First-principles data

| Formula | Space group | Case | Functional | Computed smallest valence-to-conduction band gap at the same k-point [eV] | lab value |
|---|---|---|---|---|---|
| Ga2AlBAs4 | P3m1 | (11-20) facet, 7.7 Å film | PBE+D3(BJ) | 1.329 | - |
| GeSiN2O | Cm | (010) facet, 6.0 Å film | HSEsol | 3.329 | - |
| KTlBr2 | P-3m1 | (11-20) surface, 9.0 Å film | DFT (PBEsol) | 3.177 | - |
| HgCdSTe | P3m1 | (11-20) facet, 6.6 Å film | hybrid DFT (HSE06) | 2.152 | - |
| chalcopyrite copper gallium diselenide | - | (110) facet, 8.0 Å film | HSEsol | 1.961 | bulk CuGaSe2 (I-42d): band gap 1.6 eV |
| magnesium silicide | Fm-3m | - | hybrid DFT (HSE06) | 2.581 | smallest direct gap 2.27 eV (antifluorite, E0 transition at k = 0, tentative assignment, electroreflectance) |
| rutile (titanium dioxide) | - | (101) facet, 5.0 Å film | hybrid DFT (HSE06) | 4.013 | bulk TiO2 (rutile, P42/mnm): smallest direct gap 3.2 eV |
| ZrSnS4 | P2/m | two-dimensional (2D) nanosheet, 4 layers | HSE03 | 1.476 | - |